| Crystal | Case | Functional | Remark | Core-level Al 2p3/2 binding-energy shift (relative to Al bonded to O and 2 C in gaseous AlMe2(OiPr), after adding the adsorbate-free surface's work function) [eV] |
|---|---|---|---|---|
| pristine molybdenum (110) substrate | Al atom (bonded to O and 2 C, and to 2 Mo of the surface) of intact adsorbed AlMe2(OiPr), areal coverage of 0.89 per square nanometer | RPBE ΔSCF on r2SCAN+rVV10 geometries | not checked against measurements; at best metastable, as a reacted form is lower | -2.13 |